Co3Pd2 in R-3m, spins ferromagnetic / PBEsol / lattice parameter along the a axis: 2.612 Å / lattice constant c: 31.32 Å / mass per unit volume: 10.49 g/cm³ / mean nearest-neighbor separation: 2.522 Å
HgFeO in C2/m, No. 12, NM calculation / PBEsol / lattice parameter along the a axis: 8.188 Å / lattice constant b: 3.513 Å / lattice constant c: 6.913 Å / mass per unit volume: 9.395 g/cm³ / mean nearest-neighbor separation: 2.056 Å
Pd9FeTi2 in P4/mmm, No. 123 / MS-PBEl / magnetic moment: 0.38 Bohr magnetons per atom
ilmenite-type MgGeO3 in R-3, No. 148, +1% strain applied along the [0001] axis / rigid-ion Morse (force field) / E_strain: 0.839 meV per atom / applied uniaxial stress (σ > 0 for tension): 2.683 GPa
Ta6V2Pd in Immm / HSE06 / near-Fermi-level density of states (DOS, window half-width ≈ 0.2 eV): 0.636 states/eV per atom
MnCuS2 in P6_3/mmc, No. 194 / PBEsol+SOC / magnetic moment: 0.52 Bohr magnetons per atom
TiHgCu2S4 in I-42m, No. 121 / WC / V/N: 19.9 Å³ per atom
CsPbI3 in Cmcm / r²SCAN / polycrystalline transverse sound velocity: 1.127 km s⁻¹ / Debye temperature from elastic constants: 104.0 K
Pd3CoGe2Si2 in P4mm, No. 99 / PET-OMat-S (machine-learned potential) (remark: without LO-TO splitting) / highest optical phonon frequency at Γ: 395 cm^-1
Ni3Ru3Co in Imm2, No. 44 / PET-OMat-S (machine-learned potential) / formation enthalpy: 0.13 eV/atom
AuCuIn2Bi4 in P3m1, -0.5% biaxial strain in the (0001) plane / r²SCAN / (0001) out-of-plane strain: 0.613 %
Zn6Si2NF in Fm-3m, No. 225 / PBEsol+U / calculated VBM–CBM gap: 0.00 eV